Simulation summary

* Hf₂ON₂ (I4/mmm): DFT-r2SCAN Fröhlich coupling constant αh 1.3, Fröhlich α for electrons 0.95
* ordered SiSe₀.₅S₁.₅ (Cm): DFT-r2SCAN Fröhlich coupling constant αh 0.90, Fröhlich α for electrons 0.68
* chalcopyrite CdSiSb₂: DFT-r2SCAN Fröhlich coupling constant αh 0.065, Fröhlich α for electrons 0.037
* antifluorite Na₂Se (Fm3̄m): DFT-r2SCAN Fröhlich coupling constant αh 4.6, Fröhlich α for electrons 1.4
* Mg₆GeO₈ (Fm3̄m): DFT-r2SCAN Fröhlich coupling constant αh 5.3, Fröhlich α for electrons 1.7
* Ca₂SrO₃ (P3̄m1): DFT-r2SCAN Fröhlich coupling constant αh 3.9, Fröhlich α for electrons 2.4
* Ti₄Sr₃BaO₁₂ (I4mm): DFT-r2SCAN Fröhlich coupling constant αh 3.1, Fröhlich α for electrons 2.1
* ordered In₀.₂₅Al₀.₇₅P (P4̄3m): DFT-r2SCAN Fröhlich coupling constant αh 0.43, Fröhlich α for electrons 0.33
* spinel Ga₂ZnO₄: DFT-r2SCAN Fröhlich coupling constant αh 3.3, Fröhlich α for electrons 1.1
* ordered Mg₀.₇₅Zn₀.₂₅O (Cm): DFT-r2SCAN Fröhlich coupling constant αh 4.0, Fröhlich α for electrons 1.2
* rock-salt PbSe: DFT-r2SCAN Fröhlich coupling constant αh 0.51, Fröhlich α for electrons 0.54
* ordered W₀.₇₅Mo₀.₂₅S₂ (P6̄m2): DFT-r2SCAN Fröhlich coupling constant αh 0.0049, Fröhlich α for electrons 0.0060
* wurtzite ZnTe (P6₃mc): DFT-r2SCAN Fröhlich coupling constant αh 0.51, Fröhlich α for electrons 0.24
* ordered CdTe₀.₅Se₀.₅ (P4̄m2): DFT-r2SCAN Fröhlich coupling constant αh 0.75, Fröhlich α for electrons 0.33
* ordered Ga₀.₂₅Al₀.₇₅P (P4̄3m): DFT-r2SCAN Fröhlich coupling constant αh 0.35, Fröhlich α for electrons 0.34
* Ba₄Te₂SeS (P2/m): DFT-r2SCAN Fröhlich coupling constant αh 2.4, Fröhlich α for electrons 1.9
* β-GaS (P6₃/mmc): DFT-r2SCAN Fröhlich coupling constant αh 0.74, Fröhlich α for electrons 0.64
* MgZn3S4 (I-42m): DFT-r2SCAN Fröhlich coupling constant αh 1.3, Fröhlich α for electrons 0.63
* CuAu-type InCuS₂: DFT-r2SCAN Fröhlich coupling constant αh 0.52, Fröhlich α for electrons 0.17
* GeO (Pca21): DFT-r2SCAN Fröhlich coupling constant αh 1.5, Fröhlich α for electrons 1.3
* orthorhombic InAgS₂: DFT-r2SCAN Fröhlich coupling constant αh 0.97, Fröhlich α for electrons 0.38
* half-Heusler BiNiY (F4̄3m): DFT-r2SCAN Fröhlich coupling constant αh 0.081, Fröhlich α for electrons 0.15
* HgP₂ (R3m): DFT-r2SCAN Fröhlich coupling constant αh 0.15, Fröhlich α for electrons 0.094
* CuYOSe (P4/nmm): DFT-r2SCAN Fröhlich coupling constant αh 1.9, Fröhlich α for electrons 0.97
* cubic SnBaO₃: DFT-r2SCAN Fröhlich coupling constant αh 3.5, Fröhlich α for electrons 1.2
* VLi₇N₄ (P4₂/nmc): DFT-r2SCAN Fröhlich coupling constant αh 2.0, Fröhlich α for electrons 2.4
* SnZn₂SiAs₄ (I4̄): DFT-r2SCAN Fröhlich coupling constant αh 0.15, Fröhlich α for electrons 0.067